## Pt<sub>3</sub>Cu<sub>2</sub>B in Cmcm, No. 63, slab: large
RPBE results
OH adsorption energy (RPBE): -0.71 eV
OOH adsorption energy (RPBE): 2.82 eV
E<sub>ads</sub>(OH) − E<sub>ads</sub>(OOH) (RPBE): -3.53 eV